Computed values

## SrBaSb₂ in Cm
r²SCAN+rVV10 results
mean Bader atomic volume of barium: 29.4 Å3
mean Bader atomic volume of strontium: 22.4 Å3
mean Bader atomic volume of antimony: 48.5 Å3

## Sn₂BaTl₂S₄ in C2/m
r²SCAN+rVV10 results
mean Bader atomic volume of thallium: 32.1 Å3
mean Bader atomic volume of barium: 26.7 Å3
mean Bader atomic volume of tin: 23.2 Å3
mean Bader atomic volume of sulfur: 31.5 Å3

## Sc8AsP3Te4 in R-3m
r2SCAN meta-GGA results
mean Bader atomic volume of scandium: 11.5 Å3
mean Bader atomic volume of arsenic: 30.5 Å3
mean Bader atomic volume of phosphorus: 29.1 Å3
mean Bader atomic volume of tellurium: 36.2 Å3

## SrNi₂(PO₄)₂·2H₂O in C2/m
r²SCAN+U results
mean Bader atomic volume of strontium: 17.1 Å3
mean Bader atomic volume of nickel: 8.6 Å3
mean Bader atomic volume of hydrogen: 1.4 Å3
mean Bader atomic volume of phosphorus: 2.8 Å3
mean Bader atomic volume of oxygen: 13.5 Å3

## Al₃Zn₃Sc₂ in Amm2
r2SCAN meta-GGA results
mean Bader atomic volume of scandium: 11.6 Å3
mean Bader atomic volume of zinc: 18.6 Å3
mean Bader atomic volume of aluminum: 17.9 Å3

## C₁₂H₁₆Cl₂N₂Si in P1̄
r²SCAN+rVV10 results
mean Bader atomic volume of nitrogen: 12.3 Å3
mean Bader atomic volume of hydrogen: 6.6 Å3
mean Bader atomic volume of silicon: 4.0 Å3
mean Bader atomic volume of carbon: 10.2 Å3
mean Bader atomic volume of chlorine: 32.6 Å3

## La3Pt4Al2 in C2/m
r2SCAN meta-GGA results
mean Bader atomic volume of lanthanum: 21.1 Å3
mean Bader atomic volume of platinum: 30.1 Å3
mean Bader atomic volume of aluminum: 8.5 Å3

## In₃Zn₂Ba₃ in Cmcm
r2SCAN meta-GGA results
mean Bader atomic volume of barium: 31.2 Å3
mean Bader atomic volume of zinc: 25.9 Å3
mean Bader atomic volume of indium: 37.2 Å3